Computed values

ErFe₂B₂ (erbium iron boride) (space group I4/mmm, no. 139), (100)-oriented surface, d_slab = 3.6 Å / MACE-MPA-0 (machine-learned potential) / surface energy: 2.05 J/m2